| crystal | space group | case | functional | remark | top zone-centre optical mode [cm-1] |
|---|---|---|---|---|---|
| CdHgSSe | P3m1, trigonal | [112̄0] axis strained uniaxially by -0.75% | Stillinger-Weber (force field) | without LO-TO splitting | 359 |
| In3Ga2AlAs6 | C2 | - | PBEsol | without LO-TO splitting | 332 |
| V4Hf2C5 | R-3m | - | PET-OMat-S (machine-learned potential) | without LO-TO splitting | 735 |
| Al₃CoIrNi | P3m1, trigonal | - | PET-OMat-S (machine-learned potential) | without LO-TO splitting | 359 |